Relaxed structures from a DFT study of these cases:
- an N vacancy with added F near the interface of Si3N4 on the polar faces of GaN
- an N vacancy near the interface of Si3N4 on the polar faces of GaN

They can include metastable forms and reference structures, such as a clean host or a free molecule. Learned potentials proposed many of the starting structures, and made any amorphous part.

A periodic cell (FGa75H21N145Si50, charge +1, net moment 1 μB), relaxed in r2SCAN:
292
Lattice="11.4786 0 0 -0.4415 11.4701 0 -0.2932 -0.2245 23.9293" pbc="T T T"
H 7.247 10.294 0.024
N 10.159 1.226 0.445
N 0.03 6.626 0.549
N 9.182 4.401 0.69
N 1.685 0.427 0.839
N 6.992 1.961 0.795
N 3.838 2.709 0.844
N 0.76 3.562 0.842
N 6.132 4.977 0.77
N 2.167 8.852 0.834
N 10.538 9.63 0.786
N 4.302 11.085 0.784
N 3.056 5.772 0.865
N 8.304 7.351 0.932
N 5.265 8.074 0.897
N 7.417 10.398 1.013
Ga 8.734 2.495 1.256
Ga 9.232 10.966 1.321
Ga 6.53 0.27 1.449
Ga 0.404 1.673 1.362
Ga 5.692 3.166 1.412
Ga 10.949 4.87 1.426
Ga 4.75 6.258 1.418
Ga 1.784 7.025 1.369
Ga 10.133 7.837 1.355
Ga 0.841 10.178 1.389
Ga 3.371 0.896 1.458
Ga 2.583 4.082 1.469
Ga 7.845 5.557 1.466
Ga 3.917 9.332 1.495
Ga 6.998 8.609 1.563
N 0.356 1.737 3.337
N 8.796 2.502 3.271
N 10.967 4.83 3.345
N 10.106 7.843 3.317
N 9.22 10.934 3.299
N 6.534 0.194 3.401
N 3.474 0.944 3.407
N 5.655 3.256 3.371
N 2.571 3.998 3.41
N 7.876 5.547 3.387
N 4.815 6.312 3.387
N 1.692 7.085 3.355
N 3.91 9.36 3.414
N 0.814 10.119 3.363
N 7.003 8.608 3.468
Ga 1.682 0.447 3.987
Ga 10.091 1.234 3.99
Ga 7.013 1.992 3.962
Ga 3.903 2.73 4.027
Ga 0.803 3.505 3.997
Ga 9.211 4.263 3.985
Ga 6.102 5.025 4.021
Ga 3.025 5.802 3.983
Ga -0.052 6.599 4.019
Ga 8.352 7.332 4.022
Ga 2.122 8.858 4.02
Ga 10.53 9.644 3.977
Ga 7.455 10.425 4.006
Ga 5.229 8.079 4.058
Ga 4.345 11.154 4.055
N 7.009 1.984 5.934
N 9.217 4.271 5.939
N 10.527 9.645 5.941
N 1.689 0.455 5.96
N 10.092 1.221 5.955
N 3.906 2.739 5.978
N 0.81 3.506 5.955
N 6.117 5.028 5.964
N 3.024 5.801 5.95
N -0.065 6.581 5.971
N 8.345 7.343 5.968
N 5.227 8.091 5.994
N 2.131 8.871 5.971
N 7.454 10.413 5.958
N 4.345 11.157 5.999
Ga 6.561 0.207 6.6
Ga 3.449 0.962 6.616
Ga 0.378 1.727 6.619
Ga 8.764 2.487 6.588
Ga 5.676 3.239 6.593
Ga 2.58 4.017 6.594
Ga 10.982 4.784 6.587
Ga 7.885 5.548 6.561
Ga 4.787 6.294 6.596
Ga 1.716 7.081 6.59
Ga 10.105 7.877 6.603
Ga 7.001 8.628 6.573
Ga 3.895 9.37 6.607
Ga 0.811 10.149 6.611
Ga 9.213 10.912 6.606
N 8.762 2.494 8.544
N 5.673 3.234 8.55
N 10.999 4.787 8.548
N 7.883 5.561 8.505
N 4.794 6.281 8.547
N 1.723 7.081 8.541
N 6.991 8.633 8.522
N 3.891 9.356 8.549
N 6.551 0.194 8.564
N 3.45 0.964 8.573
N 0.386 1.722 8.593
N 2.584 4.011 8.554
N 10.113 7.905 8.572
N 0.821 10.146 8.586
N 9.209 10.913 8.57
Ga 9.211 4.293 9.12
Ga -0.043 6.591 9.123
Ga 8.319 7.357 9.092
Ga 5.228 8.079 9.129
Ga 10.086 1.224 9.209
Ga 6.997 1.975 9.195
Ga 3.904 2.744 9.214
Ga 0.843 3.501 9.228
Ga 6.132 5.011 9.157
Ga 3.023 5.787 9.19
Ga 2.137 8.857 9.209
Ga 7.444 10.403 9.204
Ga 4.323 11.142 9.174
Ga 1.711 0.443 9.267
Ga 10.547 9.707 9.263
N 8.336 7.392 11.026
N 10.066 1.238 11.146
N 9.215 4.343 11.051
N 6.161 4.984 11.124
N 3.018 5.781 11.138
N -0.047 6.63 11.084
N 5.231 8.035 11.068
N 4.277 11.094 11.11
N 1.713 0.42 11.245
N 7.001 1.96 11.167
N 3.905 2.748 11.172
N 0.843 3.515 11.226
N 2.147 8.823 11.176
N 7.426 10.395 11.171
N 10.552 9.754 11.327
Ga 10.098 7.92 11.54
Ga 10.982 4.839 11.635
Ga 6.473 0.159 11.74
Ga 8.781 2.562 11.708
Ga 7.898 5.626 11.677
Ga 4.804 6.241 11.706
Ga 6.966 8.603 11.687
Ga 3.932 9.289 11.732
Ga 0.353 1.7 11.843
Ga 5.674 3.207 11.778
Ga 1.718 7.041 11.807
Ga 3.48 0.956 11.866
Ga 2.613 4.031 11.921
Ga 0.927 10.104 11.966
Ga 9.093 11.032 11.985
H 3.632 1.082 13.441
H 0.24 1.529 13.388
F 9.366 8.483 13.438
N 6.05 -0.012 13.567
N 8.951 2.99 13.557
N 10.884 5.144 13.582
N 8.279 5.903 13.577
N 5.002 6.072 13.611
N 6.838 8.279 13.58
N 2.937 4.239 13.805
N 1.576 7.03 13.757
N 4.038 8.693 13.752
N 8.98 0.042 13.867
N 5.57 3.121 13.876
H 0.044 4.434 13.984
N 1.518 9.749 13.953
H 6.543 3.364 14.1
Si 9.215 4.598 14.085
Si 8.222 7.494 14.149
H 4.293 9.632 14.105
Si 5.407 7.593 14.213
Si -0.009 6.706 14.301
Si 4.54 4.617 14.362
H 0.451 2.622 14.472
Si 2.422 8.329 14.495
Si 5.63 1.323 14.605
Si 8.849 1.66 14.644
Si 6.984 11.186 14.576
H 9.835 10.52 15.115
N 0.555 3.35 15.186
Si 0.939 10.577 15.243
N 7.265 1.38 15.286
Si 2.177 3.875 15.281
N 1.527 0.769 15.531
N 9.218 4.362 15.748
N 10.681 10.642 15.682
N 8.493 7.904 15.814
N 4.658 0.45 15.921
N 10.087 1.82 15.903
N 3.367 2.722 15.864
N 5.69 7.64 15.918
N 6.595 10.181 15.909
N -0.359 6.756 16.022
N 4.703 4.818 16.091
Si 10.593 3.443 16.18
N 2.806 8.037 16.188
Si -0.076 0.86 16.311
Si 3.041 1.162 16.301
H 9.092 5.146 16.374
N 1.949 5.233 16.404
Si 7.028 8.608 16.439
Si 9.816 7.559 16.882
Si 4.38 7.92 16.93
N 1.265 10.003 16.884
Si 5.283 10.861 16.916
Si 4.541 3.331 16.995
H 6.432 2.06 17.071
Si 3.448 5.382 17.208
Si 0.507 5.708 17.19
Si -0.355 10.19 17.357
N 4.245 9.577 17.536
N 11.064 4.181 17.625
Si 2.509 9.16 17.609
N 5.701 2.354 17.727
H 6.806 6.027 17.827
N 2.584 1.344 17.937
N 10.281 8.904 17.926
N -0.146 0.311 18.001
N 9.39 6.422 18.07
N 4.061 6.684 18.112
N 7.09 8.757 18.148
N 6.857 0.112 18.175
N 3.493 3.993 18.206
H 2.102 0.586 18.394
H 8.746 2.113 18.626
N 0.599 6.733 18.597
Si 7.918 5.974 18.789
Si 2.67 2.725 18.949
Si 7.368 10.352 18.883
N 9.633 2.184 19.12
Si 10.051 3.865 19.068
Si 5.915 1.264 19.159
N 8.351 4.413 19.336
N 2.096 8.841 19.332
Si 10.354 0.675 19.441
Si 10.557 6.491 19.373
N 8.981 10.658 19.496
Si 6.5 8.113 19.722
Si 10.094 9.276 19.653
Si 4.276 6.261 19.838
N 4.975 -0.076 19.953
N 1.293 3.018 19.97
Si 1.599 7.258 19.955
N 3.812 2.287 20.127
N 10.921 4.961 20.08
N 5.425 4.888 20.171
N 7.497 6.847 20.24
N 2.56 5.85 20.279
N 9.891 7.75 20.311
N 4.892 7.913 20.274
N 6.641 9.742 20.317
N 6.401 2.461 20.376
Si 7.113 4.026 20.445
N 2.139 0.308 20.51
Si 1.12 4.642 20.625
N -0.035 9.881 20.579
Si 1.716 10.054 20.59
Si 3.775 0.727 20.804
Si 4.895 3.354 20.766
Si 4.778 9.727 20.807
N 10.987 0.924 21.138
Si 1.129 1.589 21.063
H -0.396 10.694 21.098
Si 8.689 7.354 21.475
H 0.153 8.223 21.527
N 0.698 7.363 21.567
N 3.135 9.866 21.677
Si 7.257 10.084 21.921
N 8.361 0.275 22.144
N 7.362 4.295 22.179
N 0.768 4.822 22.328
N 8.206 8.736 22.314
N 4.515 3.627 22.42
N 9.545 6.017 22.365
N 5.527 10.136 22.404
H 7.559 0.816 22.488
N 4.075 0.928 22.478
Si 9.797 1.25 22.514
N 1.673 2.293 22.542
N 10.119 3.024 22.521
H 5.492 6.112 22.567
Si -0.166 6.231 22.662
Si 8.967 4.386 22.845
Si 5.785 4.715 22.952
Si 4.05 10.818 22.967
Si 3.428 2.397 23.055
Si 0.378 3.344 23.051
H 1.931 8.625 23.742
H 10.175 9.39 23.694
H 7.957 7.276 23.85
H 5.01 7.903 23.806

A periodic cell (FGa75H21N145Si50, charge +1, net moment 1 μB), relaxed in r2SCAN:
292
Lattice="11.4786 0 0 -0.4415 11.4701 0 -0.2932 -0.2245 23.9293" pbc="T T T"
H 7.25 10.298 0.028
N 10.162 1.225 0.449
N 0.034 6.624 0.551
N 9.185 4.399 0.692
N 1.689 0.427 0.847
N 6.996 1.961 0.801
N 3.841 2.708 0.846
N 0.763 3.561 0.844
N 6.134 4.976 0.769
N 2.17 8.852 0.836
N 10.542 9.63 0.788
N 4.306 11.086 0.788
N 3.06 5.771 0.87
N 8.308 7.351 0.933
N 5.268 8.074 0.899
N 7.421 10.399 1.017
Ga 8.74 2.494 1.254
Ga 9.236 10.967 1.32
Ga 0.406 1.673 1.362
Ga 5.694 3.167 1.411
Ga 10.952 4.87 1.425
Ga 4.755 6.257 1.416
Ga 1.787 7.024 1.368
Ga 10.137 7.835 1.353
Ga 0.844 10.177 1.389
Ga 6.533 0.269 1.45
Ga 3.376 0.896 1.459
Ga 2.585 4.081 1.468
Ga 7.848 5.556 1.464
Ga 3.92 9.332 1.496
Ga 7.002 8.609 1.563
N 0.36 1.738 3.341
N 8.801 2.501 3.274
N 10.972 4.83 3.346
N 10.111 7.844 3.318
N 9.225 10.934 3.303
N 6.538 0.194 3.405
N 3.479 0.944 3.41
N 5.659 3.257 3.373
N 2.575 3.998 3.413
N 7.88 5.547 3.386
N 4.819 6.313 3.388
N 1.697 7.086 3.356
N 3.914 9.36 3.416
N 0.819 10.119 3.366
N 7.007 8.609 3.469
Ga 1.687 0.448 3.985
Ga 10.096 1.234 3.991
Ga 7.017 1.993 3.959
Ga 3.907 2.731 4.027
Ga 0.808 3.505 3.998
Ga 9.215 4.264 3.983
Ga 6.107 5.026 4.019
Ga 3.029 5.803 3.981
Ga -0.047 6.599 4.018
Ga 8.357 7.332 4.019
Ga 2.127 8.858 4.02
Ga 10.535 9.644 3.977
Ga 7.46 10.425 4.005
Ga 5.233 8.079 4.057
Ga 4.349 11.154 4.055
N 7.014 1.986 5.935
N 9.223 4.273 5.94
N 10.535 9.646 5.945
N 1.695 0.456 5.962
N 10.099 1.222 5.959
N 3.911 2.74 5.981
N 0.816 3.507 5.958
N 6.123 5.03 5.965
N 3.029 5.802 5.951
N -0.059 6.581 5.972
N 8.351 7.343 5.967
N 5.231 8.093 5.994
N 2.136 8.872 5.973
N 7.46 10.414 5.961
N 4.349 11.158 6.003
Ga 6.565 0.209 6.596
Ga 3.453 0.964 6.618
Ga 0.386 1.727 6.62
Ga 8.769 2.49 6.584
Ga 5.681 3.241 6.591
Ga 2.586 4.019 6.594
Ga 10.988 4.785 6.587
Ga 7.89 5.549 6.56
Ga 4.792 6.295 6.595
Ga 1.722 7.083 6.591
Ga 10.112 7.876 6.599
Ga 7.006 8.626 6.569
Ga 3.901 9.37 6.608
Ga 0.819 10.151 6.612
Ga 9.22 10.912 6.604
N 8.768 2.498 8.542
N 5.679 3.237 8.55
N 11.006 4.788 8.549
N 7.89 5.564 8.505
N 4.8 6.284 8.547
N 1.73 7.085 8.543
N 6.996 8.631 8.52
N 6.555 0.196 8.564
N 3.455 0.967 8.58
N 0.397 1.722 8.599
N 2.59 4.014 8.556
N 10.121 7.904 8.569
N 3.897 9.358 8.552
N 0.832 10.151 8.592
N 9.218 10.913 8.573
Ga 9.218 4.298 9.12
Ga -0.035 6.592 9.125
Ga 8.328 7.359 9.093
Ga 5.232 8.08 9.13
Ga 10.094 1.232 9.196
Ga 7.003 1.978 9.189
Ga 3.91 2.748 9.213
Ga 0.85 3.504 9.231
Ga 6.138 5.015 9.156
Ga 3.028 5.79 9.192
Ga 2.144 8.859 9.218
Ga 7.447 10.4 9.185
Ga 4.327 11.142 9.172
Ga 1.72 0.445 9.283
Ga 10.561 9.7 9.253
N 8.345 7.397 11.027
N 10.07 1.246 11.142
N 9.222 4.346 11.052
N 6.17 4.99 11.122
N 3.023 5.785 11.139
N -0.038 6.631 11.084
N 5.237 8.039 11.069
N 4.285 11.093 11.113
N 7.007 1.961 11.163
N 3.913 2.755 11.173
N 0.848 3.515 11.229
N 2.152 8.827 11.184
N 7.433 10.392 11.161
N 1.731 0.425 11.278
N 10.571 9.75 11.322
Ga 10.99 4.843 11.64
Ga 10.107 7.915 11.558
Ga 6.482 0.159 11.721
Ga 8.781 2.571 11.704
Ga 7.904 5.632 11.679
Ga 4.81 6.243 11.709
Ga 6.97 8.598 11.694
Ga 3.937 9.286 11.745
Ga 5.683 3.217 11.78
Ga 1.725 7.045 11.816
Ga 3.506 0.967 11.861
Ga 0.361 1.707 11.856
Ga 2.617 4.038 11.925
Ga 9.12 11.01 11.873
Ga 0.947 10.103 12.013
H 0.205 1.525 13.393
F 9.356 8.502 13.438
N 6.091 -0.02 13.549
H 3.807 1.127 13.455
N 8.923 3.001 13.556
N 10.883 5.146 13.581
N 8.282 5.913 13.576
N 5.004 6.076 13.612
N 6.836 8.284 13.584
N 2.94 4.238 13.805
N 1.575 7.037 13.759
N 4.036 8.697 13.757
N 9.011 0.021 13.928
N 5.57 3.129 13.859
H 0.039 4.433 13.997
N 1.515 9.762 13.969
H 6.541 3.36 14.101
Si 9.218 4.612 14.086
H 4.287 9.631 14.123
Si 8.223 7.504 14.158
Si 5.405 7.596 14.22
Si -0.009 6.71 14.305
Si 4.542 4.619 14.361
H 0.457 2.61 14.488
Si 2.413 8.342 14.508
H 9.312 11.005 14.481
Si 5.551 1.312 14.562
Si 6.947 11.192 14.627
Si 8.807 1.742 14.71
N 0.553 3.364 15.174
N 7.228 1.387 15.268
Si 2.179 3.87 15.282
Si 0.876 10.577 15.261
N 1.508 0.785 15.503
N 9.224 4.357 15.746
N 10.651 10.626 15.68
N 8.485 7.889 15.822
N 4.639 0.426 15.906
N 10.074 1.831 15.907
N 3.372 2.706 15.853
N 5.686 7.641 15.922
N 6.587 10.174 15.928
N -0.357 6.756 16.021
N 4.706 4.806 16.089
Si 10.609 3.444 16.188
N 2.806 8.034 16.192
Si -0.125 0.791 16.281
Si 3.007 1.148 16.29
H 9.083 5.134 16.38
N 1.954 5.229 16.403
Si 7.028 8.596 16.452
Si 9.821 7.57 16.887
Si 4.374 7.915 16.936
N 1.28 10.014 16.901
Si 5.264 10.855 16.932
Si 4.537 3.315 16.991
H 6.419 2.037 17.068
Si 3.452 5.372 17.211
Si 0.513 5.71 17.191
Si -0.373 10.189 17.307
N 11.071 4.182 17.63
Si 2.505 9.161 17.62
N 4.247 9.567 17.551
N 5.692 2.334 17.724
H 6.811 6.028 17.83
N 2.576 1.334 17.933
N 10.3 8.896 17.934
N -0.159 0.307 18.002
N 9.395 6.42 18.069
N 4.065 6.674 18.114
N 6.853 0.105 18.179
N 3.492 3.979 18.201
N 7.091 8.75 18.156
H 2.033 0.595 18.354
N 0.607 6.727 18.6
H 8.721 2.121 18.691
Si 7.925 5.974 18.79
Si 2.668 2.711 18.947
Si 7.372 10.346 18.889
N 9.634 2.185 19.134
Si 10.055 3.862 19.072
Si 5.911 1.258 19.163
N 8.354 4.412 19.336
N 2.103 8.833 19.346
Si 10.358 0.668 19.432
Si 10.562 6.491 19.372
N 8.981 10.651 19.505
Si 10.108 9.275 19.647
Si 6.502 8.107 19.729
Si 4.277 6.256 19.841
N 4.977 -0.083 19.959
N 1.295 3.011 19.973
Si 1.605 7.253 19.961
N 3.817 2.28 20.123
N 10.924 4.961 20.082
N 5.427 4.883 20.172
N 7.501 6.842 20.244
N 2.564 5.843 20.283
N 9.896 7.748 20.313
N 4.894 7.906 20.28
N 6.64 9.737 20.322
N 6.404 2.459 20.374
Si 7.115 4.025 20.444
N 2.14 0.304 20.515
Si 1.123 4.637 20.625
N -0.031 9.873 20.596
Si 1.716 10.049 20.595
Si 3.775 0.722 20.806
Si 4.897 3.349 20.764
Si 4.779 9.721 20.813
N 10.988 0.918 21.142
Si 1.128 1.582 21.066
H -0.395 10.685 21.113
Si 8.695 7.353 21.476
H 0.16 8.22 21.53
N 0.702 7.357 21.572
N 3.137 9.863 21.685
Si 7.26 10.079 21.924
N 8.364 0.27 22.151
N 7.364 4.292 22.179
N 0.772 4.818 22.331
N 8.207 8.729 22.321
N 4.517 3.624 22.42
N 9.548 6.014 22.369
N 5.53 10.132 22.411
H 7.561 0.811 22.497
N 4.078 0.926 22.48
Si 9.802 1.246 22.509
N 1.675 2.288 22.546
N 10.121 3.021 22.525
H 5.493 6.109 22.567
Si -0.163 6.227 22.661
Si 8.97 4.384 22.844
Si 5.787 4.713 22.949
Si 4.053 10.816 22.969
Si 3.429 2.394 23.055
Si 0.38 3.34 23.052
H 1.935 8.626 23.743
H 10.178 9.39 23.696
H 5.014 7.905 23.808
H 7.961 7.28 23.851

A periodic cell (FGa75H21N145Si50, charge +2), relaxed in HSE06:
292
Lattice="11.4786 0 0 -0.4415 11.4701 0 -0.2932 -0.2245 23.9293" pbc="T T T"
H 7.281 10.284 0.022
N 10.147 1.229 0.449
N 0.012 6.633 0.552
N 9.166 4.405 0.684
N 6.984 1.971 0.809
N 3.829 2.718 0.831
N 0.745 3.566 0.844
N 6.117 4.986 0.758
N 2.157 8.861 0.84
N 10.53 9.638 0.799
N 4.29 11.1 0.758
N 1.676 0.435 0.861
N 3.044 5.78 0.885
N 8.297 7.362 0.938
N 5.258 8.085 0.902
N 7.413 10.403 1.013
Ga 8.727 2.501 1.257
Ga 9.225 10.973 1.331
Ga 6.522 0.273 1.436
Ga 0.393 1.68 1.366
Ga 5.682 3.176 1.408
Ga 10.935 4.876 1.423
Ga 4.741 6.269 1.418
Ga 1.772 7.034 1.372
Ga 10.123 7.846 1.366
Ga 0.834 10.186 1.399
Ga 3.367 0.907 1.453
Ga 2.572 4.087 1.467
Ga 7.833 5.566 1.46
Ga 3.91 9.347 1.486
Ga 6.99 8.617 1.571
N 0.352 1.747 3.344
N 8.796 2.511 3.274
N 10.964 4.839 3.344
N 10.104 7.853 3.327
N 9.22 10.943 3.31
N 6.533 0.2 3.396
N 3.476 0.954 3.404
N 5.654 3.268 3.37
N 2.568 4.005 3.411
N 7.874 5.555 3.383
N 4.814 6.322 3.39
N 1.689 7.095 3.36
N 3.909 9.372 3.409
N 0.813 10.128 3.374
N 7.003 8.617 3.475
Ga 1.683 0.458 3.979
Ga 10.09 1.244 3.993
Ga 7.012 2.001 3.95
Ga 3.903 2.74 4.024
Ga 0.801 3.515 3.995
Ga 9.209 4.273 3.982
Ga 6.102 5.035 4.019
Ga 3.024 5.811 3.976
Ga -0.053 6.607 4.02
Ga 8.351 7.339 4.022
Ga 2.124 8.868 4.018
Ga 10.53 9.652 3.983
Ga 7.454 10.435 4.005
Ga 4.346 11.164 4.05
Ga 5.226 8.09 4.055
N 7.017 1.995 5.932
N 9.224 4.282 5.94
N 1.697 0.465 5.959
N 10.098 1.233 5.962
N 3.914 2.75 5.979
N 0.815 3.518 5.958
N 6.126 5.039 5.967
N 3.03 5.812 5.951
N -0.059 6.591 5.976
N 8.352 7.35 5.974
N 5.232 8.102 5.995
N 2.139 8.881 5.974
N 10.535 9.653 5.953
N 7.46 10.423 5.963
N 4.353 11.167 6
Ga 6.568 0.22 6.591
Ga 3.456 0.973 6.607
Ga 0.388 1.736 6.611
Ga 8.77 2.502 6.583
Ga 5.685 3.25 6.585
Ga 2.587 4.029 6.586
Ga 10.988 4.795 6.584
Ga 7.894 5.554 6.561
Ga 4.794 6.304 6.59
Ga 1.724 7.092 6.586
Ga 10.113 7.883 6.602
Ga 7.008 8.635 6.565
Ga 3.903 9.38 6.603
Ga 0.822 10.161 6.605
Ga 9.219 10.923 6.599
N 8.778 2.514 8.549
N 5.691 3.246 8.549
N 7.902 5.566 8.513
N 4.809 6.292 8.548
N 1.735 7.096 8.543
N 7.007 8.639 8.521
N 6.567 0.209 8.565
N 3.465 0.974 8.57
N 0.403 1.73 8.594
N 2.595 4.023 8.554
N 11.014 4.801 8.551
N 10.127 7.91 8.586
N 3.906 9.367 8.552
N 0.839 10.159 8.592
N 9.223 10.924 8.573
Ga 9.235 4.308 9.133
Ga -0.023 6.597 9.126
Ga 8.329 7.359 9.088
Ga 5.243 8.089 9.121
Ga 10.101 1.243 9.186
Ga 7.016 1.99 9.19
Ga 3.921 2.755 9.192
Ga 0.852 3.513 9.215
Ga 6.148 5.023 9.152
Ga 3.035 5.802 9.178
Ga 2.153 8.868 9.211
Ga 10.567 9.714 9.237
Ga 7.453 10.409 9.179
Ga 4.339 11.154 9.159
Ga 1.731 0.456 9.265
N 8.353 7.386 11.032
N 10.084 1.251 11.134
N 9.262 4.359 11.08
N 6.186 4.998 11.124
N 3.027 5.8 11.132
N -0.029 6.65 11.102
N 5.26 8.05 11.067
N 4.305 11.106 11.103
N 7.032 1.978 11.176
N 3.93 2.761 11.157
N 0.85 3.523 11.219
N 2.169 8.838 11.186
N 7.444 10.397 11.163
N 1.749 0.433 11.261
N 10.575 9.757 11.339
Ga 10.107 7.926 11.493
Ga 6.497 0.172 11.717
Ga 8.814 2.581 11.715
Ga 11.028 4.874 11.67
Ga 7.924 5.618 11.698
Ga 4.821 6.257 11.685
Ga 6.996 8.598 11.686
Ga 3.96 9.301 11.72
Ga 3.524 0.974 11.839
Ga 0.375 1.708 11.831
Ga 5.695 3.228 11.768
Ga 1.729 7.063 11.814
Ga 2.623 4.038 11.86
Ga 9.131 11.024 11.858
Ga 0.964 10.121 11.997
H 3.83 1.147 13.447
H 0.23 1.486 13.373
N 6.091 -0.008 13.547
F 9.683 8.107 13.525
N 9.039 2.989 13.572
N 8.319 5.835 13.6
N 4.992 6.093 13.595
N 6.941 8.242 13.581
N 11.05 5.135 13.685
N 4.116 8.738 13.744
N 2.887 4.238 13.761
N 1.627 7.112 13.761
N 9.015 0.02 13.938
N 5.542 3.151 13.866
H 0.051 4.253 13.923
N 1.565 9.797 13.953
H 6.5 3.405 14.128
Si 9.313 4.595 14.121
H 4.394 9.675 14.079
Si 8.299 7.422 14.178
Si 5.464 7.599 14.2
Si 4.493 4.638 14.316
H 0.412 2.451 14.543
Si 2.49 8.413 14.477
H 9.306 10.999 14.491
Si 5.546 1.329 14.553
Si 6.947 11.217 14.623
Si 8.827 1.736 14.715
Si 0.615 6.239 14.751
N 7.228 1.415 15.244
N 0.541 3.216 15.208
Si 2.155 3.738 15.202
Si 0.886 10.547 15.264
N 1.509 0.745 15.517
N 10.667 10.585 15.694
N 3.36 2.677 15.808
N 9.264 4.326 15.776
N 8.508 7.883 15.829
N 4.643 0.437 15.904
N 5.718 7.635 15.909
N 6.591 10.186 15.915
N 10.054 1.772 15.957
N 4.564 4.854 16.04
N 1.734 5.296 16.142
N -0.352 6.731 16.084
Si 10.605 3.369 16.228
N 2.827 7.998 16.16
Si -0.121 0.747 16.3
Si 3.007 1.122 16.294
H 9.114 5.092 16.419
Si 7.048 8.61 16.435
Si 9.824 7.569 16.908
Si 4.398 7.92 16.908
N 1.299 9.973 16.897
Si 5.266 10.865 16.918
Si 4.421 3.377 16.977
H 6.321 2.144 17.059
Si 3.302 5.47 17.08
Si 0.38 5.653 17.292
Si -0.347 10.161 17.324
N 4.249 9.561 17.517
Si 2.52 9.127 17.629
N 5.581 2.4 17.718
N 11.062 4.12 17.675
H 6.823 6.038 17.81
N 2.534 1.362 17.914
N -0.148 0.275 18.018
N 10.318 8.874 17.953
N 3.246 4.057 18.073
N 9.412 6.4 18.083
N 3.973 6.687 18.071
N 7.09 8.774 18.138
N 6.819 0.142 18.161
H 2.021 0.613 18.354
N 0.6 6.686 18.644
H 8.702 2.096 18.724
Si 7.922 5.972 18.79
Si 2.581 2.743 18.922
Si 7.344 10.374 18.873
Si 5.849 1.292 19.136
N 9.62 2.164 19.149
Si 10.026 3.838 19.122
N 8.334 4.404 19.335
N 2.085 8.822 19.343
Si 10.354 0.65 19.445
Si 10.541 6.494 19.425
N 8.958 10.649 19.492
Si 6.486 8.12 19.706
Si 10.087 9.28 19.65
Si 4.243 6.26 19.804
N 4.933 -0.06 19.917
N 1.246 3.018 19.987
Si 1.595 7.25 19.992
N 3.786 2.323 20.052
N 5.389 4.889 20.117
N 10.893 4.954 20.107
N 7.48 6.848 20.226
N 4.871 7.912 20.223
N 2.554 5.846 20.305
N 9.865 7.762 20.329
N 6.604 9.754 20.296
N 6.362 2.474 20.351
Si 7.08 4.034 20.433
N 2.111 0.322 20.488
Si 1.099 4.645 20.648
N -0.044 9.876 20.587
Si 1.7 10.064 20.577
Si 4.862 3.369 20.744
Si 3.741 0.758 20.765
Si 4.751 9.745 20.782
Si 1.099 1.585 21.074
H -0.406 10.678 21.119
N 10.969 0.907 21.156
Si 8.655 7.359 21.48
H 0.131 8.217 21.513
N 0.667 7.352 21.566
N 3.116 9.883 21.654
Si 7.226 10.092 21.905
N 8.344 0.271 22.151
N 7.336 4.299 22.162
N 0.744 4.825 22.344
N 8.15 8.732 22.307
N 4.052 0.95 22.438
N 4.489 3.637 22.398
N 9.516 6.021 22.368
N 5.499 10.154 22.373
H 7.543 0.814 22.488
Si 9.781 1.243 22.522
N 1.653 2.3 22.543
N 10.098 3.021 22.523
H 5.464 6.108 22.54
Si -0.197 6.229 22.672
Si 8.943 4.386 22.841
Si 5.762 4.717 22.942
Si 4.029 10.839 22.938
Si 3.407 2.407 23.044
Si 0.352 3.342 23.057
H 1.916 8.637 23.75
H 10.174 9.401 23.71
H 5.011 7.912 23.814
H 7.953 7.294 23.859
